With MACE-MPA-0 (machine-learned potential), we obtain for Rh_{Ir} in PtIr (P4/nmm, #129) (1 in 16) a substitutional energy of -0.11 eV.
Calculations on a film with its surfaces parallel to the (10-10) planes of In5NiY3 (about 13 Å thick (on the ordered crystal's own axes), with Tl for the outermost In) with HISS (remark: doubtful) yield an E_vac − EF of 3.73 eV.
With r2SCAN+SOC, we obtain for the InPtMg2Sr (100) surface (I4mm, #107) (6.6 Å film) an E_vac − EF of 3.36 eV.
Calculations on SnAs4S7 (Cm, #8) with DFT-LDA (remark: doubtful: it includes the strain energy of another functional's geometry) yield an enthalpy of formation of -0.26 eV atom⁻¹.
With HSE06 hybrid DFT, we obtain for the PtRu2Ti3 (101) surface (P4/mmm, #123) (8.8 Å film) (remark: doubtful: it includes the strain energy of another functional's geometry) a surface energy γ of 2.53 J/m2.
Calculations on the (11-20) surface of HfZrN2 (P63/mmc) (6.3 Å film) with r2SCAN meta-GGA yield a surface energy γ of 2.67 J/m2.
With HSE06 hybrid DFT, we obtain for Cd_{i}⁰ in ordered CdS0.4Se0.6 (I-4m2, #119) (30-atom cell, from the pure elements) (remark: doubtful: it includes the strain energy of another functional's geometry) an E_form of 2.73 eV.
With r2SCAN meta-GGA, we obtain for Vac_{In}⁰ (7-fold site) in In4Rh3 (R-3m, #166) (28-atom cell, Rh-rich) an E_form of 1.92 eV.
Calculations on Ti2HfSi2 (P4/mbm, #127) with r2SCAN meta-GGA yield a volume of 16.0 Å³ per atom.
Calculations on Vac_{Pt}⁰ (10-fold site) in NiPt2HfSi4 (Pm, #6) (32-atom cell) with v2-sregTM yield a density of states N(E) averaged over approximately EF ± 0.4 eV of 0.370 states/eV per atom.
Calculations on Mn2SrSiGe (Cmcm, #63) with r2SCAN meta-GGA yield a mean bond length at the Si site for 4-fold coordination of 2.533 Å.
Calculations on Vac_{Mg}⁰ (site 3 of 3) in NiCoMg6O8 (P4/mmm, #123) (32-atom cell) with HSE06 hybrid DFT (remark: doubtful: the run may have ended in a false, metastable or unconverged electronic or spin state) yield a computed width of the largest electronic gap close to EF of 0.975 eV, a computed electronic gap between occupied and empty levels of 0.000 eV, a total spin magnetic moment of the cell of 8 μ_B and a highest spin magnetic moment among all atomic sites of 2.143 μ_B.
With vdW-DF-C09, we obtain for the Tl2PdBr2Cl4 (100) surface (I4/mmm, #139) (6.9 Å film) a valence band maximum below the vacuum level of 6.94 eV.
Calculations on a film with its surfaces parallel to the (110) planes of Al2FeMn (about 8 Å thick, with Ru for the outermost Fe) with r2SCAN meta-GGA (remark: doubtful) yield an E_vac − EF of 4.49 eV.
Calculations on Ba2Ir2BGe2 (C2/m) with DFT (PBEsol) yield a lowest ω_opt(Γ) (< 0 if imaginary) of 67.28 cm^-1.
With TASK, we obtain for H_{O} (next to 1 Si) in SnGeSi2O8 (P-4, #81) (1 in 16) a total spin magnetic moment of the cell of 1 μ_B and a highest spin magnetic moment among all atomic sites of 0.397 μ_B.
With r2SCAN+rVV10, we obtain for Ta_{W}⁰ in WTa2CN2 (P3m1, #156) (24-atom cell, from the pure elements) an E_form of -0.95 eV.
Calculations on Ca_{i}⁰ in Pd2La2Ca (P4/mbm, #127) (30-atom cell, from the pure elements) with r2SCAN+SOC (remark: doubtful: it includes the strain energy of another functional's geometry) yield an E_form of 2.42 eV.
With PET-OMat-S (machine-learned potential), we obtain for MnCaCsCl6 (C2, #5) a volume of 34.4 Å³ per atom.
With DFT-LDA, we obtain for the ZnCu2SiSSe3 (010) surface (Cm, #8) (11.5 Å film) (remark: doubtful: it includes the strain energy of another functional's geometry) a surface energy γ of 0.72 J/m2.
With HSE12s, we obtain for the NiPt3Ta (001) surface (C2/c, #15) (8.9 Å film) an E_vac − EF of 5.14 eV.
Calculations on the monoclinic NbAlO4 (001) surface (6.2 Å film) with r2SCAN meta-GGA yield a valence band maximum below the vacuum level of 7.12 eV.
With r2SCAN meta-GGA, we obtain for a film with its surfaces parallel to the (001) planes of CeTeCl (about 8 Å thick, with O for the outermost Te) an E_vac − EF of 4.10 eV.
Calculations on the Ni2Ta3 (110) surface (I4/mmm, #139) (8.9 Å film) with r2SCAN+rVV10 yield an E_vac − EF of 4.75 eV.